| crystal | system | functional | remark | transition-state energy (relative to the separated reactants) [eV] | reverse barrier (from the adsorbed products) [eV] |
|---|---|---|---|---|---|
| hydroxylated α-cristobalite SiO₂(101) (4.9 OH/nm², single silanols) | etch step (*O)3SiF + HCl(g) + H2O(g) → (*O)2SiClF + *OH + H2O(g) (HCl breaking the Si-O back bond, with H2O as the proton's relay), simulation cell of 1.63 nm² | r2SCAN+rVV10 | this method missed its lab check on barriers | 0.46 | 0.27 |